DFT (r2SCAN) run on Cs2PbClI4Br [I4mm, #107] finished: heat of formation = -1.27 eV per atom
DFT-LDA run on CsScS2 [P63/mmc], -4.5% uniaxial strain along [1-100] (remark: without LO-TO splitting) finished: highest optical phonon frequency at Γ = 386 cm-1